{"formula": "B2 ScZn", "sg": "Pm-3m", "case": "Al substituting for Zn, 1 in 16", "xc": "HISS", "density of states within about 0.4 eV of the Fermi energy [states/eV per atom]": 0.491}